Simulation summary

We ran PBE on wurtzite BN and found that its second-order elastic constant C<sub>33</sub> is 1016 GPa, its second-order elastic constant C<sub>44</sub> is 332.4 GPa, its Poisson's ratio ν<sub>H</sub> in the Hill approximation is 0.115, its theoretical Vickers hardness (H<sub>v</sub>, empirical model) is 58.14 GPa, its longitudinal wave speed c<sub>L</sub> in a polycrystal is 16.00 km/s and its polycrystalline shear wave velocity is 10.55 km/s. In experiments on BN (P63mc), the Knoop hardness is 3400 kgf/mm², or 33.34 GPa (wurtzite), the longitudinal speed of sound is 16000 m/s (wurtzite, orientational average, inelastic X-ray scattering) and the transverse speed of sound is 11450 m/s, or 11.45 km/s (wurtzite, orientational average, inelastic X-ray scattering). In experiments on BN (cubic, F-43m), the Poisson's ratio is 0.121 (298 K, isotropic aggregate average from single-crystal elastic constants).
When Ca<sub>4</sub>Bi<sub>2</sub>O [I4/mmm] is calculated with r²SCAN, the second-order elastic constant C<sub>33</sub> is 87.27 GPa, the second-order elastic constant C<sub>44</sub> is 28.41 GPa, the Poisson's ratio ν<sub>H</sub> in the Hill approximation is 0.222, the longitudinal wave speed c<sub>L</sub> in a polycrystal is 4.226 km/s, the polycrystalline shear wave velocity is 2.526 km/s and the Debye temperature from elastic constants is 278.9 K.
We ran PBEsol on InGaAlN<sub>3</sub> [P3m1] and found that its second-order elastic constant C<sub>33</sub> is 364.0 GPa and its second-order elastic constant C<sub>44</sub> is 67.11 GPa.
When PtTe2 [P-3m1] is calculated with PBE+D3(BJ), the second-order elastic constant C<sub>33</sub> is 79.35 GPa and the second-order elastic constant C<sub>44</sub> is 45.27 GPa.
When Pb<sub>3</sub>S<sub>2</sub>Se [P-3m1] is calculated with AM05, the second-order elastic constant C<sub>33</sub> is 80.07 GPa, the second-order elastic constant C<sub>44</sub> is 47.93 GPa, the Poisson's ratio ν<sub>H</sub> in the Hill approximation is 0.257, the longitudinal wave speed c<sub>L</sub> in a polycrystal is 3.530 km/s, the polycrystalline shear wave velocity is 2.018 km/s and the Debye temperature from elastic constants is 221.6 K.
When BaPbSn<sub>2</sub>O<sub>6</sub> [P4/mmm] is calculated with PBEsol, the second-order elastic constant C<sub>33</sub> is 290.1 GPa, the second-order elastic constant C<sub>44</sub> is 85.04 GPa, the Poisson's ratio ν<sub>H</sub> in the Hill approximation is 0.259, the longitudinal wave speed c<sub>L</sub> in a polycrystal is 5.825 km/s, the polycrystalline shear wave velocity is 3.323 km/s and the Debye temperature from elastic constants is 458.8 K.
When MgSnN<sub>2</sub> [P3m1] (fixed MgGeN<sub>2</sub> cell) is calculated with PBE, the second-order elastic constant C<sub>33</sub> is 318.0 GPa, the second-order elastic constant C<sub>44</sub> is 29.45 GPa, the Poisson's ratio ν<sub>H</sub> in the Hill approximation is 0.398, the longitudinal wave speed c<sub>L</sub> in a polycrystal is 7.031 km/s, the polycrystalline shear wave velocity is 2.898 km/s and the Debye temperature from elastic constants is 422.9 K.
We ran PBEsol on InBP<sub>2</sub> [P-4m2] and found that its second-order elastic constant C<sub>33</sub> is 201.3 GPa, its second-order elastic constant C<sub>44</sub> is 69.90 GPa, its Poisson's ratio ν<sub>H</sub> in the Hill approximation is 0.267, its theoretical Vickers hardness (H<sub>v</sub>, empirical model) is 8.408 GPa, its longitudinal wave speed c<sub>L</sub> in a polycrystal is 6.276 km/s and its polycrystalline shear wave velocity is 3.540 km/s.
When LiCaInF<sub>6</sub> [P-31c] is calculated with PBE, the second-order elastic constant C<sub>33</sub> is 73.31 GPa, the second-order elastic constant C<sub>44</sub> is 37.74 GPa, the Poisson's ratio ν<sub>H</sub> in the Hill approximation is 0.297, the longitudinal wave speed c<sub>L</sub> in a polycrystal is 4.941 km/s, the polycrystalline shear wave velocity is 2.656 km/s and the Debye temperature from elastic constants is 367.6 K.
When wurtzite GaAs [P63mc] is calculated with PW91, the second-order elastic constant C<sub>33</sub> is 139.4 GPa, the second-order elastic constant C<sub>44</sub> is 32.30 GPa, the Poisson's ratio ν<sub>H</sub> in the Hill approximation is 0.231, the theoretical Vickers hardness (H<sub>v</sub>, empirical model) is 6.046 GPa, the longitudinal wave speed c<sub>L</sub> in a polycrystal is 4.755 km/s and the polycrystalline shear wave velocity is 2.812 km/s. As measured, GaAs (F-43m) has a Poisson's ratio of 0.25, a microindentation hardness of 721 kgf/mm², a longitudinal speed of sound of 5.09 km/s (298 K) and a transverse speed of sound of 3.35 km/s (single crystal, 300 K, piezoelectrically active shear mode).
When SiGe [P6<sub>3</sub>/mmc] is calculated with PBEsol, the second-order elastic constant C<sub>33</sub> is 178.5 GPa and the second-order elastic constant C<sub>44</sub> is 47.35 GPa.
When SbAlSe<sub>2</sub>Te [R3m] is calculated with PBE+D3(BJ), the second-order elastic constant C<sub>33</sub> is 44.51 GPa, the second-order elastic constant C<sub>44</sub> is 13.95 GPa and the Poisson's ratio ν<sub>H</sub> in the Hill approximation is 0.295.
When Al<sub>3</sub>As<sub>2</sub>Sb [I-4m2] (fixed Ga<sub>3</sub>As<sub>2</sub>Sb cell) is calculated with PBEsol, the second-order elastic constant C<sub>33</sub> is 98.56 GPa, the second-order elastic constant C<sub>44</sub> is 45.00 GPa, the Poisson's ratio ν<sub>H</sub> in the Hill approximation is 0.284, the longitudinal wave speed c<sub>L</sub> in a polycrystal is 5.403 km/s, the polycrystalline shear wave velocity is 2.969 km/s and the Debye temperature from elastic constants is 338.9 K.
We ran PBE on GaYN<sub>2</sub> [P3m1] and found that its second-order elastic constant C<sub>33</sub> is 169.4 GPa, its second-order elastic constant C<sub>44</sub> is 32.77 GPa, its Poisson's ratio ν<sub>H</sub> in the Hill approximation is 0.355, its longitudinal wave speed c<sub>L</sub> in a polycrystal is 5.783 km/s, its polycrystalline shear wave velocity is 2.744 km/s and its Debye temperature from elastic constants is 370.5 K.
We ran r2SCAN+D3(BJ) on wurtzite BP and found that its second-order elastic constant C<sub>33</sub> is 488.5 GPa, its second-order elastic constant C<sub>44</sub> is 145.5 GPa, its Poisson's ratio ν<sub>H</sub> in the Hill approximation is 0.119, its theoretical Vickers hardness (H<sub>v</sub>, empirical model) is 26.71 GPa, its longitudinal wave speed c<sub>L</sub> in a polycrystal is 11.68 km/s and its polycrystalline shear wave velocity is 7.675 km/s. As measured, BP (F-43m) has a Poisson's ratio of 0.19. As measured, BP (sphalerite (L.T.), F-43m) has a microindentation hardness of 37 GPa.
When GeSi<sub>2</sub> [P-3m1] is calculated with PBEsol, the second-order elastic constant C<sub>33</sub> is 179.4 GPa and the second-order elastic constant C<sub>44</sub> is 53.07 GPa.
When 1T-SnSSe is calculated with LDA, the second-order elastic constant C<sub>33</sub> is 38.23 GPa and the second-order elastic constant C<sub>44</sub> is 13.49 GPa.
When beta-Sn<sub>3</sub>N<sub>4</sub> is calculated with r²SCAN, the second-order elastic constant C<sub>33</sub> is 274.3 GPa and the second-order elastic constant C<sub>44</sub> is 35.83 GPa.
We ran PBEsol on Pb<sub>3</sub>SeTe<sub>2</sub> [P-6m2] and found that its second-order elastic constant C<sub>33</sub> is 83.13 GPa and its second-order elastic constant C<sub>44</sub> is 31.58 GPa.
We ran PBE on LiYS2 [R-3m] and found that its second-order elastic constant C<sub>33</sub> is 73.53 GPa, its second-order elastic constant C<sub>44</sub> is 19.17 GPa, its Poisson's ratio ν<sub>H</sub> in the Hill approximation is 0.256, its longitudinal wave speed c<sub>L</sub> in a polycrystal is 5.154 km/s, its polycrystalline shear wave velocity is 2.952 km/s and its Debye temperature from elastic constants is 357.3 K.
When Zn<sub>2</sub>SeTe [P3m1] is calculated with LDA, the second-order elastic constant C<sub>33</sub> is 122.0 GPa, the second-order elastic constant C<sub>44</sub> is 22.12 GPa, the Poisson's ratio ν<sub>H</sub> in the Hill approximation is 0.311, the longitudinal wave speed c<sub>L</sub> in a polycrystal is 4.134 km/s, the polycrystalline shear wave velocity is 2.167 km/s and the Debye temperature from elastic constants is 249.3 K.
We ran PBE on SnGe<sub>2</sub>S<sub>3</sub> [P3m1] and found that its second-order elastic constant C<sub>33</sub> is 35.10 GPa, its second-order elastic constant C<sub>44</sub> is 27.56 GPa, its Poisson's ratio ν<sub>H</sub> in the Hill approximation is 0.251, its longitudinal wave speed c<sub>L</sub> in a polycrystal is 3.874 km/s, its polycrystalline shear wave velocity is 2.233 km/s and its Debye temperature from elastic constants is 260.9 K.
We ran PBE on CdHgS<sub>2</sub> [P-4m2] and found that its second-order elastic constant C<sub>33</sub> is 62.52 GPa, its second-order elastic constant C<sub>44</sub> is 24.16 GPa, its Poisson's ratio ν<sub>H</sub> in the Hill approximation is 0.354, its longitudinal wave speed c<sub>L</sub> in a polycrystal is 3.532 km/s, its polycrystalline shear wave velocity is 1.677 km/s and its Debye temperature from elastic constants is 187.6 K.
We ran PBEsol on LiRuP [P-62m] and found that its second-order elastic constant C<sub>33</sub> is 145.0 GPa, its second-order elastic constant C<sub>44</sub> is 87.86 GPa, its Poisson's ratio ν<sub>H</sub> in the Hill approximation is 0.288, its longitudinal wave speed c<sub>L</sub> in a polycrystal is 6.446 km/s, its polycrystalline shear wave velocity is 3.519 km/s and its Debye temperature from elastic constants is 505.4 K.